harmonic transition-state theory on RPBE//rev-vdW-DF2 run on reaction RuO(PhEt)* → RuO* + PhEt* on Ru(10-11), PhEt: ethylbenzene finished: log10 of the forward rate constant in s⁻¹ at 200 °C = 11.5, log10 of the forward rate constant in s⁻¹ at 300 °C = 11.8, log10 of the forward rate constant in s⁻¹ at 400 °C = 11.9, log10 of the backward rate constant in site⁻¹ s⁻¹ at 300 °C and unit coverages = 8.9
harmonic transition-state theory on rev-vdW-DF2 run on Si2H6* → SiH3SiH2* + H* on O-precovered, Si-terminated tetragonal MoSi2(112) (7.3 O/nm²), surface cell area 1.24 nm² (remark: this method missed its lab check on clean surfaces' barriers; the surface itself rearranges; the layer rearranges into a lower form than its reference; the layer has a lower arrangement that the search missed; counts from the reactant's rearranged layer; may include a further rebuilding of the surface; a lower path may have been missed) finished: log10 of the forward rate constant in s⁻¹ at 200 °C = 8.5, log10 of the forward rate constant in s⁻¹ at 300 °C = 9.2, log10 of the forward rate constant in s⁻¹ at 400 °C = 9.7, log10 of the backward rate constant in site⁻¹ s⁻¹ at 300 °C and unit coverages = 2.6
harmonic transition-state theory on rev-vdW-DF2 run on surface decomposition of OSiO* to SiO* + O* on the Si termination of tetragonal-phase WSi2(112) (remark: this method missed its lab check on barriers; the surface itself rearranges) finished: log10 of the forward rate constant in s⁻¹ at 200 °C = 4.7, log10 of the forward rate constant in s⁻¹ at 300 °C = 6.1, log10 of the forward rate constant in s⁻¹ at 400 °C = 7.2, log10 of the backward rate constant in site⁻¹ s⁻¹ at 300 °C and unit coverages = 11.3
harmonic transition-state theory on r2SCAN+rVV10//rev-vdW-DF2 run on dissociation of adsorbed SiCl3I into SiCl2I* and Cl* on Si-terminated CoSi2(111) (remark: the same calculation in rev-vdW-DF2 missed its lab check on barriers) finished: log10 of the forward rate constant in s⁻¹ at 200 °C = -0.5, log10 of the forward rate constant in s⁻¹ at 300 °C = 1.9, log10 of the forward rate constant in s⁻¹ at 400 °C = 3.7, log10 of the backward rate constant in site⁻¹ s⁻¹ at 300 °C and unit coverages = -7.4, log10 γ at 300 °C, γ = reaction probability per gas-surface collision = -10.8
harmonic transition-state theory on rev-vdW-DF2 run on the reaction Al(N(CH3)2)Cl2* → AlCl2* + N(CH3)2* on Al/Sc-terminated Al3Sc(111) (remark: this method missed its lab check on barriers) finished: log10 of the forward rate constant in s⁻¹ at 200 °C = 5.3, log10 of the forward rate constant in s⁻¹ at 300 °C = 6.8, log10 of the forward rate constant in s⁻¹ at 400 °C = 7.8, log10 of the backward rate constant in site⁻¹ s⁻¹ at 300 °C and unit coverages = 8.8, log10 γ at 300 °C, γ = reaction probability per gas-surface collision = 0.0
harmonic transition-state theory on r2SCAN+rVV10//rev-vdW-DF2 run on reaction Al(EtCp)Cl2* → AlCl2* + (EtCp)* on Al/Co-terminated CoAl(110) (remark: the same calculation in rev-vdW-DF2 missed its lab check on barriers; the energy of spin polarization is rev-vdW-DF2's; the program warned about an electronic state; the slab's lower magnetic state isn't used) finished: log10 of the forward rate constant in s⁻¹ at 200 °C = 6.1, log10 of the forward rate constant in s⁻¹ at 300 °C = 7.4, log10 of the forward rate constant in s⁻¹ at 400 °C = 8.3, log10 of the backward rate constant in site⁻¹ s⁻¹ at 300 °C and unit coverages = 9.6, log10 γ at 300 °C, γ = reaction probability per gas-surface collision = 0.0
harmonic transition-state theory on rev-vdW-DF2 run on Al(N(CH3)2)F2* → Al(N(CH3)2)F* + F* on the Al-terminated Al3Ti(110) surface (remark: this method missed its lab check on barriers) finished: log10 of the forward rate constant in s⁻¹ at 200 °C = 6.7, log10 of the forward rate constant in s⁻¹ at 300 °C = 7.8, log10 of the forward rate constant in s⁻¹ at 400 °C = 8.6, log10 of the backward rate constant in site⁻¹ s⁻¹ at 300 °C and unit coverages = 11.7, log10 γ at 300 °C, γ = reaction probability per gas-surface collision = 0.0
harmonic transition-state theory on r2SCAN+rVV10//rev-vdW-DF2 run on reaction SiBr* + H* → HBr* + Si* on Si/Ti-terminated C54-TiSi2(131) (axes a < b < c) (remark: the same calculation in rev-vdW-DF2 missed its lab check on barriers; a lower minimum lies just before the saddle; the saddle is mainly another motion than the bond's breaking) finished: log10 of the forward reaction rate per site in s⁻¹ at unit coverages and 200 °C = 6.7, log10 of the forward reaction rate per site in s⁻¹ at unit coverages and 300 °C = 8.0, log10 of the forward reaction rate per site in s⁻¹ at unit coverages and 400 °C = 9.0
harmonic transition-state theory on r2SCAN+rVV10//rev-vdW-DF2 run on the reaction Ni(acac)* → Ni* + acac* on Al/Ni-terminated NiAl(110), acac: acetylacetonate (remark: the same calculation in rev-vdW-DF2 missed its lab check on barriers) finished: log10 of the forward rate constant in s⁻¹ at 200 °C = 2.3, log10 of the forward rate constant in s⁻¹ at 300 °C = 4.2, log10 of the forward rate constant in s⁻¹ at 400 °C = 5.5, log10 of the backward rate constant in site⁻¹ s⁻¹ at 300 °C and unit coverages = 9.2
harmonic transition-state theory on r2SCAN+rVV10//rev-vdW-DF2 run on elementary step SiHN(C(CH3)(NCH3))(CH3)* → SiH* + Me-amd* on CsCl-structured RuSi(110) with mixed Ru/Si termination, Me-amd: N,N'-dimethylacetamidinate (remark: the same calculation in rev-vdW-DF2 missed its lab check on barriers) finished: log10 of the forward rate constant in s⁻¹ at 200 °C = 7.6, log10 of the forward rate constant in s⁻¹ at 300 °C = 8.4, log10 of the forward rate constant in s⁻¹ at 400 °C = 9.0, log10 of the backward rate constant in site⁻¹ s⁻¹ at 300 °C and unit coverages = 9.6
harmonic transition-state theory on rev-vdW-DF2 run on dissociation of adsorbed SiH3I into SiH3* and I* on Si-terminated TaSi2(10-12) (remark: this method missed its lab check on barriers; it probably has a faster way to split; the saddle is mainly another motion than the bond's breaking) finished: log10 of the forward rate constant in s⁻¹ at 200 °C = 10.7, log10 of the forward rate constant in s⁻¹ at 300 °C = 10.9, log10 of the forward rate constant in s⁻¹ at 400 °C = 11.0, log10 γ at 300 °C, γ = reaction probability per gas-surface collision = -1.3
harmonic transition-state theory on r2SCAN+rVV10//rev-vdW-DF2 run on splitting of SiF(CH3)2* into co-products SiFCH3* and CH3* on the (110) face of tungsten (remark: the same calculation in rev-vdW-DF2 missed its lab check on barriers) finished: log10 of the forward rate constant in s⁻¹ at 200 °C = 7.8, log10 of the forward rate constant in s⁻¹ at 300 °C = 8.7, log10 of the forward rate constant in s⁻¹ at 400 °C = 9.3, log10 of the backward rate constant in site⁻¹ s⁻¹ at 300 °C and unit coverages = 3.4
harmonic transition-state theory on rev-vdW-DF2 run on surface reaction Mo(NH)(CO)2(ads) → Mo(CO)2(ads) + NH(ads) on Mo/N-terminated β-Mo2N(001) (remark: this method missed its lab check on barriers) finished: log10 of the forward rate constant in s⁻¹ at 200 °C = 5.7, log10 of the forward rate constant in s⁻¹ at 300 °C = 7.1, log10 of the forward rate constant in s⁻¹ at 400 °C = 8.0
harmonic transition-state theory on rev-vdW-DF2 run on the reaction CH2C(O)CHC(C)O* → CC(O)CHCO* + CH2* on Co(0001) (remark: this method missed its lab check on barriers) finished: log10 of the forward rate constant in s⁻¹ at 200 °C = 3.9, log10 of the forward rate constant in s⁻¹ at 300 °C = 5.6, log10 of the forward rate constant in s⁻¹ at 400 °C = 6.8, log10 of the backward rate constant in site⁻¹ s⁻¹ at 300 °C and unit coverages = 9.8
harmonic transition-state theory on optB88-vdW//rev-vdW-DF2 run on AlH(CH3)* dissociation into AlH* and CH3* on the Al/Rh-terminated RhAl(110) surface (remark: the same calculation in rev-vdW-DF2 missed its lab check on barriers; a bond is so stretched that an adsorbate may be little more than its pieces; the barrier may be far too high, as the path may not begin at the reactant's lowest pose) finished: log10 of the forward rate constant in s⁻¹ at 200 °C = -1.3, log10 of the forward rate constant in s⁻¹ at 300 °C = 1.0, log10 of the forward rate constant in s⁻¹ at 400 °C = 2.7
harmonic transition-state theory on r2SCAN+rVV10//rev-vdW-DF2 run on N2_ad → 2 N_ad on Ir(111) (remark: the same calculation in rev-vdW-DF2 missed its lab check on barriers) finished: log10 of the forward rate constant in s⁻¹ at 200 °C = -14.5, log10 of the forward rate constant in s⁻¹ at 300 °C = -9.9, log10 of the forward rate constant in s⁻¹ at 400 °C = -6.6, log10 of the backward rate constant in site⁻¹ s⁻¹ at 300 °C and unit coverages = -10.4, log10 γ at 300 °C, γ = reaction probability per gas-surface collision = -19.1
harmonic transition-state theory on RPBE//rev-vdW-DF2 run on the reaction CH3N(CH3)CH2CH2NCH3* → CH3N(CH3)CH2CH2NCH2* + H* on Ni/Si-terminated NiSi(111) finished: log10 of the forward rate constant in s⁻¹ at 200 °C = 3.7, log10 of the forward rate constant in s⁻¹ at 300 °C = 5.2, log10 of the forward rate constant in s⁻¹ at 400 °C = 6.3, log10 of the backward rate constant in site⁻¹ s⁻¹ at 300 °C and unit coverages = 4.7
harmonic transition-state theory on rev-vdW-DF2 run on the reaction HF* → F* + H* on Si-terminated IrSi(011) (axes b < a < c) (remark: this method missed its lab check on barriers) finished: log10 of the forward rate constant in s⁻¹ at 200 °C = 10.7, log10 of the forward rate constant in s⁻¹ at 300 °C = 10.8, log10 of the forward rate constant in s⁻¹ at 400 °C = 10.9, log10 of the backward rate constant in site⁻¹ s⁻¹ at 300 °C and unit coverages = -2.8, log10 γ at 300 °C, γ = reaction probability per gas-surface collision = -0.6
harmonic transition-state theory on r2SCAN+rVV10//rev-vdW-DF2 run on reaction MoH(EtCp)* → MoH* + (EtCp)* on Mo(110) (remark: the same calculation in rev-vdW-DF2 missed its lab check on barriers; the saddle has no imaginary mode on a rigid slab) finished: log10 of the forward rate constant in s⁻¹ at 200 °C = 7.4, log10 of the forward rate constant in s⁻¹ at 300 °C = 8.4, log10 of the forward rate constant in s⁻¹ at 400 °C = 9.1, log10 of the backward rate constant in site⁻¹ s⁻¹ at 300 °C and unit coverages = 10.1
harmonic transition-state theory on r2SCAN+rVV10//rev-vdW-DF2 run on reaction Hf(N(CH3)2)(NH3)* → Hf(N(CH3)2)(NH2)* + H* on Hf/N-terminated HfN(100) (remark: the same calculation in rev-vdW-DF2 missed its lab check on barriers; the program warned about an electronic state; the barrier may be too low, as DFT didn't follow the whole path) finished: log10 of the forward rate constant in s⁻¹ at 200 °C = 11.6, log10 of the forward rate constant in s⁻¹ at 300 °C = 11.7, log10 of the forward rate constant in s⁻¹ at 400 °C = 11.8, log10 of the backward rate constant in site⁻¹ s⁻¹ at 300 °C and unit coverages = -6.0
harmonic transition-state theory on RPBE//rev-vdW-DF2 run on reaction Al(acac)* → Al* + acac* on Al-terminated θ-CuAl2(001), acac: acetylacetonate (remark: the surface itself rearranges; DFT didn't follow the whole path) finished: log10 of the forward rate constant in s⁻¹ at 200 °C = 6.6, log10 of the forward rate constant in s⁻¹ at 300 °C = 7.8, log10 of the forward rate constant in s⁻¹ at 400 °C = 8.6, log10 of the backward rate constant in site⁻¹ s⁻¹ at 300 °C and unit coverages = 2.6
harmonic transition-state theory on RPBE//rev-vdW-DF2 run on splitting of OCHNCHC(O)O* into co-products CHNCHO* and CO2* on the (111) face of copper finished: log10 of the forward rate constant in s⁻¹ at 200 °C = 7.6, log10 of the forward rate constant in s⁻¹ at 300 °C = 8.8, log10 of the forward rate constant in s⁻¹ at 400 °C = 9.7, log10 of the backward rate constant in site⁻¹ s⁻¹ at 300 °C and unit coverages = 3.5
harmonic transition-state theory on r2SCAN+rVV10//rev-vdW-DF2 run on Ta(NH)Cl* → Ta(NH)* + Cl* on the N-terminated ε-TaN(10-11) surface (remark: the same calculation in rev-vdW-DF2 missed its lab check on barriers) finished: log10 of the forward rate constant in s⁻¹ at 200 °C = 5.3, log10 of the forward rate constant in s⁻¹ at 300 °C = 6.5, log10 of the forward rate constant in s⁻¹ at 400 °C = 7.4, log10 of the backward rate constant in site⁻¹ s⁻¹ at 300 °C and unit coverages = 9.5
harmonic transition-state theory on r2SCAN+rVV10//rev-vdW-DF2 run on decomposition of chemisorbed or physisorbed SiCl2 to surface-bound SiCl and Cl on Si/Ti-terminated Ti5Si3(0001) (remark: the same calculation in rev-vdW-DF2 missed its lab check on barriers; run without spin, with rev-vdW-DF2's change with spin added; the program warned about an electronic state; the barrier may be too low, as DFT didn't follow the whole path; the saddle is mainly another motion than the bond's breaking) finished: log10 of the forward rate constant in s⁻¹ at 200 °C = 6.3, log10 of the forward rate constant in s⁻¹ at 300 °C = 7.5, log10 of the forward rate constant in s⁻¹ at 400 °C = 8.3, log10 of the backward rate constant in site⁻¹ s⁻¹ at 300 °C and unit coverages = -0.5, log10 γ at 300 °C, γ = reaction probability per gas-surface collision = 0.0
harmonic transition-state theory on optB88-vdW//rev-vdW-DF2 run on cyclo[CH(SiH2)CHCHCHCH](a) → cyclo[CH(SiH)CHCHCHCH](a) + H(a) step on a NiSi2(111) slab with Si termination (remark: the same calculation in rev-vdW-DF2 missed its lab check on barriers; the saddle has no imaginary mode on a rigid slab; the barrier may be too low, as DFT didn't follow the whole path) finished: log10 of the forward rate constant in s⁻¹ at 200 °C = 2.3, log10 of the forward rate constant in s⁻¹ at 300 °C = 4.1, log10 of the forward rate constant in s⁻¹ at 400 °C = 5.4, log10 of the backward rate constant in site⁻¹ s⁻¹ at 300 °C and unit coverages = 4.8
harmonic transition-state theory on rev-vdW-DF2 run on dissociation of adsorbed SiHCl into SiCl* and H* on Si-terminated NbSi2(10-12) (remark: this method missed its lab check on barriers) finished: log10 of the forward rate constant in s⁻¹ at 200 °C = 12.8, log10 of the forward rate constant in s⁻¹ at 300 °C = 12.9, log10 of the forward rate constant in s⁻¹ at 400 °C = 12.9, log10 of the backward rate constant in site⁻¹ s⁻¹ at 300 °C and unit coverages = 9.4
harmonic transition-state theory on r2SCAN+rVV10//rev-vdW-DF2 run on SiCl3CH3* → CH3* + SiCl3* over the Si-terminated (011) facet of PtSi (b < a < c) (remark: the same calculation in rev-vdW-DF2 missed its lab check on barriers) finished: log10 of the forward rate constant in s⁻¹ at 200 °C = -4.4, log10 of the forward rate constant in s⁻¹ at 300 °C = -1.5, log10 of the forward rate constant in s⁻¹ at 400 °C = 0.5, log10 of the backward rate constant in site⁻¹ s⁻¹ at 300 °C and unit coverages = -14.8, log10 γ at 300 °C, γ = reaction probability per gas-surface collision = -14.1
harmonic transition-state theory on optB88-vdW//rev-vdW-DF2 run on surface reaction MoH(ads) → Mo(ads) + H(ads) on Si-terminated Mo5Si3(110) (remark: the same calculation in rev-vdW-DF2 missed its lab check on barriers; the saddle has no imaginary mode on a rigid slab; DFT didn't follow the whole path) finished: log10 of the forward rate constant in s⁻¹ at 200 °C = 12.2, log10 of the forward rate constant in s⁻¹ at 300 °C = 12.4, log10 of the forward rate constant in s⁻¹ at 400 °C = 12.5
harmonic transition-state theory on r2SCAN+rVV10//rev-vdW-DF2 run on surface reaction CH2CCHC(ads) → CH2CCC(ads) + H(ads) on ScSi(010) with mixed Sc/Si termination (c < a < b) (remark: the same calculation in rev-vdW-DF2 missed its lab check on barriers) finished: log10 of the forward rate constant in s⁻¹ at 200 °C = 1.9, log10 of the forward rate constant in s⁻¹ at 300 °C = 3.9, log10 of the forward rate constant in s⁻¹ at 400 °C = 5.2, log10 of the backward rate constant in site⁻¹ s⁻¹ at 300 °C and unit coverages = 4.3
harmonic transition-state theory on rev-vdW-DF2 run on loss of one H atom from adsorbed RhHCl2 to the Rh(111) surface, leaving RhCl2* and H* (remark: this method missed its lab check on barriers) finished: log10 of the forward rate constant in s⁻¹ at 200 °C = 13.0, log10 of the forward rate constant in s⁻¹ at 300 °C = 13.0, log10 of the forward rate constant in s⁻¹ at 400 °C = 13.0, log10 of the backward rate constant in site⁻¹ s⁻¹ at 300 °C and unit coverages = 12.4
harmonic transition-state theory on RPBE//rev-vdW-DF2 run on Co(CH2CHCH2)(CO)3* dissociation into Co(CO)3* and CH2CHCH2* on the Co/Si-terminated CoSi(100) surface finished: log10 of the forward rate constant in s⁻¹ at 200 °C = 2.4, log10 of the forward rate constant in s⁻¹ at 300 °C = 4.4, log10 of the forward rate constant in s⁻¹ at 400 °C = 5.8, log10 of the backward rate constant in site⁻¹ s⁻¹ at 300 °C and unit coverages = -13.5, log10 γ at 300 °C, γ = reaction probability per gas-surface collision = -14.1